Computed values

monoclinic (P21/c) Hf$_{0.5}$Zr$_{0.5}$O$_2$ with Al on 6.25% of cation sites and F on 3.12% of anion sites, zero stress, one Hf$_{15}$Zr$_{15}$Al$_2$O$_{62}$F$_2$ special quasirandom structure (SQS) by GGA-PBEsol (remark: not checked against measurements) => energy relative to the polar orthorhombic Pca2_1 phase -54.7 meV per formula unit
N vacancy with added 2 H near the interface of pseudomorphic Al0.25Ga0.75N on GaN(0001), 1.0 Å into the Al0.25Ga0.75N from interface 1, the Ga face, (0001), of GaN against Al0.25Ga0.75N by HISS (remark: one site in one model; not checked against measurements) => energy required to remove 2 H as free atoms, with the charge staying at +3 5.26 eV, energy required to remove 2 H as free atoms, with the charge staying at +2 3.45 eV, energy required to remove 2 H as free atoms, with the charge staying at +1 4.31 eV, energy required to remove 2 H as free atoms, with the charge staying at 0 4.03 eV, energy required to remove 2 H as free atoms, with the charge staying at -1 3.97 eV, dissociation energy into 2 free H atoms, Fermi level at the VBM of GaN 5.26 eV
decomposition of SiH$_3$N(CH$_3$)$_2$* to SiH$_2$N(CH$_3$)$_2$* + H* over Co/Si-terminated CoSi(100) in the presence of coadsorbed N(CH$_3$)$_2$ (3.4 nm⁻²), surface cell area 1.17 nm² by RPBE//rev-vdW-DF2 (remark: the layer rearranges into a higher form than its reference, and a lower one may exist; it may split as it lands; the reactant is unbound in this method, so this means little) => reaction barrier measured from the adsorbed reactant 0.09 eV
gaseous MoCl5(OSiMe3), name: pentachloro(trimethylsiloxo)molybdenum by r²SCAN-D4//ωB97X-D3(BJ) (remark: not checked against measurements; the ion is at best metastable) => adiabatic ionization energy 9.18 eV
fluorinated β-Ga$_2$O$_3$(010) with 11.6 F/nm², ligand transfer F* + TiCl4 → Cl* + TiFCl3, which hands Cl to a top Ga atom (originally bonded to 3 F and 2 O; already with 2 Cl in place of as many F), 1.37 nm² surface cell by HSE06-D3(BJ)//r²SCAN+rVV10 (remark: not checked against measurements; the ligand ends on another atom; the surface is metastable, as it has a lower form) => ΔE (most strongly bound state found → separated products) 1.30 eV
chlorinated α-Al$_2$O$_3$(0001) slab with a terminal Cl density of 5.1 nm⁻² and a bridging OH density of 5.1 nm⁻², surface Al atom (bonded to 3 O, H and Cl; 1.9 Å below the adsorbate-free surface's top heavy atom) beside the adsorbed product of the step O-H* + SiH2(NEt2)2 → O-SiH2(NEt2)* + HNEt2, θ = 0.73 nm⁻² by HSE06 ΔSCF on r²SCAN+rVV10 geometries (remark: its lab check passed, but had no case like this; its calibration, in a metal, may not carry over; the product may have lower forms) => binding energy E$_b$ of the aluminum 2p3/2 level with respect to the vacuum level of the surface without adsorbates (calibrated to one measured line) 81.44 eV
Ti(OiPr)4 adsorbed on W(110), with half a layer of O in threefold hollows (2×1), molecular adsorption, coverage 0.59 nm⁻² by r²SCAN+rVV10 => Bader charge on the adsorbate (net, positive for electron loss) 0.07 e, ΔΦ -1.22 eV
HCHO* → HCO* + H* step on an Rh(111) slab with 2.5 Me-amd per nm² already adsorbed, 1.57 nm² cell, Me-amd: N,N'-dimethylacetamidinate by harmonic transition-state theory on optB88-vdW//rev-vdW-DF2 (remark: the same calculation in rev-vdW-DF2 missed its lab check on clean surfaces' barriers; any barrier to entering the layer is left out) => log10 of the reactive sticking probability at 300 °C, assuming no blocking by the layer 0.0
initially bare amorphous HfO2, then modified (O replaced by 2 F: 2.5 per nm²), recoil ejection of HfF from the surface, kick along the outward normal to the group HfF as a whole with ligands that it shared with its neighbours, which has 3 Hf-O, 3 Hf-F and 1 F-Hf bonds to the surface and whose Hf lies 2.83 Å below the highest atom, 1.19 nm² cell at 0 K by r²SCAN+rVV10 on r²SCAN geometries (remark: not checked against measurements; a learned potential made the glass) => ΔE for removal of neutral HfF to infinity (all atoms frozen) 21.53 eV
RuAl (Pm-3m), randomly placed Ge atoms on Al sites, 25.0 per 100 lattice sites, or 50% of the Al sites by GGA-PBEsol => d$_{min}$(Al–Al) 2.89 Å, minimum interatomic distance r$_{min}$ for Al-Ge pairs 2.92 Å, minimum interatomic distance r$_{min}$ for Al-Ru pairs 2.53 Å, d$_{min}$(Ge–Ge) 2.98 Å, minimum interatomic distance r$_{min}$ for Ge-Ru pairs 2.49 Å, d$_{min}$(Ru–Ru) 2.86 Å
orthorhombic Sb$_2$Se$_3$, interstitial C (C$_\text{i}$) by r²SCAN+rVV10 with HSE06 band edges (remark: a lower state may be missing) => zero-phonon energy for electron capture at a centre of charge +4 0.80 eV, Franck-Condon shift d$_{FC}$ for capture of an electron by a center of charge +4 0.24 eV, ⟨ħω⟩ (e⁻ capture, initial q = +4) 22 meV, lower bound on the HR factor for electron capture at charge +4 10.9, classical nonradiative multiphonon (NMP) barrier for electron capture in charge state +4 0.32 eV, full width at half maximum of the emission band at 300 K for electron capture at charge +4 0.27 eV
zinc-blende GaAs (#216), As–H complex (As$_\text{Ga}$–H$_\text{i}$), charge 0, spin 1/2, about C3v symmetry, nucleus: As with 3 Ga at 2.43 Å, 4.06 Å from the atom with the most spin by DD-PBE0 on HSE06 geometries (remark: this charge is never the stable one; rough, as it's sensitive to the k-mesh) => ⁷⁵As nuclear quadrupole coupling constant -28.9 MHz
Ga_i in amorphous W$_{36}$Si$_{14}$N$_{50}$, optimized from starting points in the largest free-volume pockets, avg. over sites by r²SCAN (remark: not checked against measurements; a learned potential made the glass; the glass settled further at some sites) => E$_{sol}$ (ref. bulk Ga) 0.59 eV
am-InGaZnO$_4$, O atom (neighbours Zn at 2.02 Å (which has 4 O), In at 2.15 Å (4 O), In at 2.27 Å (6 O), In at 2.32 Å (3 O); 4.35 Å from the defect) at an O vacancy holding one H (charge 0; as H on metal; the missing O was bonded to 3 In and 1 Zn; nearest metals Zn at 1.8 Å, In at 2.2 Å, In at 2.4 Å, In at 2.4 Å and Ga at 3.7 Å) by HSE06 on r²SCAN geometries (remark: not checked against measurements; a learned potential made the glass; it may ionize in a larger cell; this form is never the stable one in HSE06) => A$_{iso}$(¹⁷O) -86.0 MHz, ¹⁷O hyperfine principal value (smallest in magnitude) -77.0 MHz, principal ¹⁷O hyperfine coupling constant of intermediate magnitude -77.0 MHz, ¹⁷O hyperfine coupling A$_{zz}$ (largest-magnitude principal value) -103 MHz
the reaction IrF6* → IrF5* + F* on Ir(211) precovered with 3.7 Si per nm², 1.09 nm² cell by harmonic transition-state theory on RPBE//rev-vdW-DF2 (remark: may be too fast, as any rise to the separated fragments isn't counted; further bonds break past the saddle) => log10 of the reaction probability per incident gas molecule at 300 °C 0.0
monoclinic As2Se3 (P21/c), Pb on As's site, on the 4e site with 3 Se neighbours at a mean 2.43 Å, with the pure elements as reservoirs by HSE (remark: not checked against measurements) => formation energy (E$_F$ = E$_g$/2) -0.24 eV, q minimizing the formation energy E$_f$(q) at E$_F$ = E$_g$/2 above the VBM -1 e, energy of formation for net charge +1 with the electron chemical potential at the VBM -0.33 eV, energy of formation for net charge -1 with the electron chemical potential at the VBM 0.78 eV
interstitial N at the Σ5 (310)[001] symmetric tilt grain boundary in bcc Mo, uniaxial tensile strain along the GB normal at 0 K with fixed transverse dimensions, one nitrogen atom per 0.31 nm² of GB, bicrystal of 52 sites, 5.2 Å wide at its narrowest, 13 Å between GBs by r²SCAN => mean lateral stress at the highest normal stress, tension positive 13.3 GPa, in-plane shear stress on the boundary at peak normal stress 0.0 GPa
layered hexagonal (held flat) Al0.75Sc0.25N with Zr on 6.25% of the cation sites and compensating vacancies on 2.08% of the cation sites, clamped to the wurtzite phase's (0001) plane at 0% biaxial strain, one quasi-random Al32Sc12Zr3N48 cell by r²SCAN+rVV10 (remark: not checked against measurements) => a-axis length 3.276 Å, c lattice parameter 4.507 Å
amorphous In-Ga-Zn oxide (In:Ga:Zn = 2:1:3), Zn atom (bonded to 5 O; to 4 O without the defect; 3.76 Å from the defect) at an O vacancy (charge +2; the missing O was bonded to 2 In and 2 Zn; nearest metals Zn at 1.8 Å, In at 2.6 Å, Zn at 2.6 Å, In at 2.7 Å and In at 3.4 Å) by r²SCAN (remark: such values missed their lab check; a learned potential made the glass; includes a lasting rearrangement of the glass) => C_Q(⁶⁷Zn) -13.1 MHz, electric field gradient asymmetry parameter 0.64
gaseous antimony tribromide (SbBr3), Sb atom (bonded to 3 Br), isolated molecule by all-electron r²SCAN ΔSCF on r²SCAN+rVV10 geometries (remark: its lab check passed, but lacked some of these elements) => shift in Sb 3d5/2 core ionisation energy relative to antimony attached to 3 H in SbH$_3$ gas 1.70 eV
SiI$_3$N(CH$_3$)$_2$ on Si-terminated HfSi(210) (b < c < a setting) by optB88-vdW//rev-vdW-DF2 (remark: the same calculation in rev-vdW-DF2 missed its lab check on binding energies; an adsorbate has partly split; some starts fell apart, so it may be short-lived) => harmonic Gibbs free energy of adsorption at 10 Pa and 200 °C -1.20 eV, harmonic Gibbs free energy of adsorption at 10 Pa and 300 °C -0.92 eV, harmonic Gibbs free energy of adsorption at 10 Pa and 400 °C -0.65 eV
diamond cubic Si (Fd-3m), In on Si's site next to interstitial Cr, net spin 4 μB at charge +1 and 5 μB at charge 0 by r²SCAN (remark: this method missed its lab check) => (1+/0) donor level above the valence band 0.19 eV, (1+/0) donor level below the conduction band 0.58 eV
conversion of [Ge(H$_2$O)$_4$]²⁺ to dissolved [Ge(C$_6$H$_4$O$_2$)(H$_2$O)] in water with uptake of one C$_6$H$_4$O$_2$²⁻ and loss of 3 H$_2$O, ligand, in any protonation state: catecholate by LC-ωPBE-D3(BJ)/SMD//B3LYP-D4 with no outer waters (remark: the same calculation in ωB97M-V/SMD missed its lab check; the method's mean absolute error on like measurements is 10.4 log units) => common logarithm of the equilibrium binding constant at 25 °C 54.8
the gas-phase ligand exchange InF3 + BBr3 → InBrF2 + BBr2F by ωB97M-V//ωB97X-D3(BJ) (remark: not checked against measurements) => molar reaction enthalpy Δ$_r$H at T = 298 K -152.9 kJ mol⁻¹, Δ$_r$G(100 °C, 1 bar) -158.6 kJ mol⁻¹, Δ$_r$G(200 °C, 1 bar) -159.9 kJ mol⁻¹, Δ$_r$G(300 °C, 1 bar) -161.2 kJ mol⁻¹, Δ$_r$G(400 °C, 1 bar) -162.4 kJ mol⁻¹
vacancy-compensated Mg-doped Pca2₁ HfO$_2$, Mg on 6.25% of cation sites and vacancies on 3.12% of O sites, ε = -2% (biaxial), (111) film, Hf$_{30}$Mg$_2$O$_{62}$ SQS supercell, uniform P reversal along the tetragonal-mediated path by HSE06 on r²SCAN+rVV10 geometries (remark: not checked against measurements; the tetragonal structure is distorted) => energy barrier to polarisation reversal, ΔE$_b$ 32.5 meV per formula unit
amorphous In-Zn-O with In:Zn = 2:1, O atom (neighbours Zn at 1.88 Å (which has 4 O), Zn at 2.01 Å (5 O), In at 2.12 Å (6 O); 2.95 Å from the defect) at an O vacancy (charge +2; the missing O was bonded to 2 In and 1 Zn; nearest metals In at 2.1 Å, Zn at 2.4 Å, In at 3.0 Å, Zn at 3.0 Å and In at 3.2 Å), 1 eV smearing, energy calibration from the experimental ZnO peak position by r²SCAN with half a core hole (remark: such values missed their lab check; a learned potential made the glass; includes a lasting rearrangement of the glass) => oxygen K-edge photoabsorption onset (defined by σ reaching 0.25 Mb) 530.84 eV, intensity-weighted mean energy of the O K-edge absorption (528–548 eV) 538.57 eV, position of the 1st of 4 absorption peaks at the O K edge 534.1 eV, O K-edge XAS peak position (peak 2 of 4) 536.6 eV, energy of the 3rd of 4 peaks in the O K-edge XAS spectrum 539.0 eV, O K-edge XAS peak position (4th of 4 peaks) 544.4 eV
rutile TiO2 (P42/mnm), Tc on Ti's site, charge -1, spin 1, about D2h symmetry, nucleus: Ti with 6 O at 1.92 to 1.98 Å, 3.6 Å from the atom with the most spin, mean of 4 alike by r²SCAN on HSE06 geometries (remark: hardly checked against measurements for such a metal; the orbital term is left out, and may be large; in a test radical the isotropic part was over 25% off the all-electron value) => axial component of the ⁴⁷Ti hyperfine tensor, (A∥ − a$_{iso}$)/2 0.10 MHz
gas-phase ligand exchange NbH3Cp2 + AlCl3 → NbH3CpCl + AlCpCl2 by transition-state theory with Eckart tunneling on PW6B95-D3(BJ)//ωB97X-D3(BJ) (remark: not checked against measurements; the pair may be trapped as a complex) => log₁₀[k$_∞$(100 °C)/(cm³ molec⁻¹ s⁻¹)] -25.4, log₁₀[k$_∞$(200 °C)/(cm³ molec⁻¹ s⁻¹)] -22.7, log₁₀[k$_∞$(300 °C)/(cm³ molec⁻¹ s⁻¹)] -21.3, log₁₀[k$_∞$(400 °C)/(cm³ molec⁻¹ s⁻¹)] -20.3
aqueous conversion of [Sn(C6H5O2)(H2O)2]⁺ (distorted seesaw, singlet, ligand bound by 1 phenolic O and 1 phenolic OH, protonated at coordinated phenolic O) to [Sn(C6H5O2)(H2O)]⁺ (trigonal pyramidal, singlet, ligand bound by 1 phenolic O and 1 phenolic OH, protonated at coordinated phenolic O), balanced by liquid water; ligand, in any protonation state: catecholate by ωB97M-V/SMD//B3LYP-D4 with no outer waters (remark: not checked against measurements) => ΔG⦵ at 25 °C 11.6 kJ mol⁻¹
zinc-blende GaP (#216), O–Te complex (O$_\text{P}$–Te$_\text{P}$), charge +1, spin 1/2, about C1 symmetry, nucleus: P with 4 Ga at 2.32 to 2.37 Å, 2.37 Å from the atom with the most spin by PBEsol on HSE06 geometries (remark: this charge is never the stable one; the isotropic part lacks core polarization; in a test radical the isotropic part was over 25% off the all-electron value) => isotropic ³¹P hyperfine coupling constant 51.6 MHz, anisotropic part of the ³¹P hyperfine tensor, (A∥ − a$_{iso}$)/2 13.5 MHz
PSG with a 1:8 P:Si atomic ratio (modeled as Si$_{32}$P$_4$O$_{74}$), one Ar atom, at one cell's bottleneck, in a ring of 9 Si, 1 P and 10 O atoms, centred 1.56 Å from the nearest atom of the undisturbed glass, closest contact Ar to O 2.63 Å by r²SCAN on r²SCAN+rVV10 geometries (remark: not checked against measurements; the glass is a bond-switching model) => permeation barrier (highest point on the lowest-barrier path through the glass, relative to the free gas) 1.72 eV, diffusion energy barrier ΔE$_{diff}$ (top of the easiest pathway through the glass, with the lowest-energy site as zero) 1.80 eV
H-terminated GaN(0001), reaction B(C2H5)3(g) + H* → B(C2H5)2* + C2H6(g) (exchange with a surface group; the molecule's C atom bonds to the surface group's H atom, and the rest of the molecule stays on the surface) at a surface Ga atom, 0.75 ML H coverage, 1.05 nm² surface cell by r²SCAN+rVV10 => QTAIM (Bader) charge of the reacting Ga atom at the transition state 1.29 e, QTAIM (Bader) charge of the reacting H atom at the transition state -0.42 e, QTAIM (Bader) charge of the reacting B atom at the transition state 1.72 e, QTAIM (Bader) charge of the reacting C atom at the transition state -0.19 e